Calculated properties

## bare β-Si3N4 (10-10) surface, Si atom (in ClH2Si; bonded to 2 H and Cl, and to N of the surface) of reacted SiH2Cl2 (split into ClH2Si (on N) and Cl (on Si)), surface coverage 0.76 nm⁻²
r2SCAN ΔSCF on r2SCAN+rVV10 geometries results
remark: not checked against measurements; other products may be lower
Si 2p3/2 CLS (reference: Si bonded to 2 H and 2 Cl in SiH2Cl2 gas): -1.64 eV
Si 2p3/2 initial-state CLS (vs. Si bonded to 2 H and 2 Cl in gas-phase SiH2Cl2): -0.33 eV
screening part of the silicon 2p3/2 core-level shift measured from Si with 2 H and 2 Cl bonded neighbours in SiH2Cl2 vapour: -1.31 eV

## adsorbate-free Si(100) with buckled Si-Si dimers in a p(2×2) arrangement, surface Si atom (bonded to 3 Si, and to Pt of the adsorbate; 0.2 Å below the adsorbate-free surface's top heavy atom) beside intact adsorbed Pt(MeCp)Me3, surface coverage 0.85 nm⁻²
HSE06 ΔSCF on r2SCAN+rVV10 geometries results
remark: its lab check passed, but had no case like this; partly dissociated, with a bond stretched by over 18%; at best metastable, as a reacted form is lower
EB(Si 2p3/2) − EB(substrate Si 2p3/2): 0.55 eV

## bare wurtzite ZnO(10-10), Si atom (in C4H12NSi; bonded to 2 H and N, and to O of the surface) of the adsorbed product of the step SiH2(NEt2)2 → SiH2(NEt2)* + NEt2*, coverage 0.75 per nm²
PBEsol ΔSCF on r2SCAN+rVV10 geometries results
remark: not checked against measurements; the product may have lower forms
ΔEB Si 2p3/2 relative to SiH2(NEt2)2 in the gas phase, Si with 2 H and 2 N neighbours: 0.71 eV

## gaseous methylsilane (SiH3Me), Si atom (bonded to 3 H and C), gas phase, single molecule
CCSD(T) with a fixed core hole on r2SCAN+rVV10 geometries results
Si 2p3/2 XPS peak shift in binding energy, referenced to Si with 4 bonded H neighbours in SiH4 vapour: -0.43 eV